DFT results

With PBEsol+DMFT, we obtain for TaNb<sub>2</sub>Au<sub>6</sub> (No. 166) (at 2 gigapascals) a max. long-lived d moment (PM state) of 0.098 μ_B, an instantaneous d-shell moment (maximum over sites) of 1.762 μ_B and a m*/m<sub>band</sub> of 1.079.
Calculations on NbPtSi (No. 186) with PBEsol+DMFT yield a max. long-lived d moment (PM state) of 0.221 μ_B, an instantaneous d-shell moment (maximum over sites) of 1.746 μ_B and a m*/m<sub>band</sub> of 1.158.